DFT results

hybrid DFT (HSE06) gives K₂TeI₄ in I4/mmm an enthalpy of formation of -1.04 eV atom⁻¹.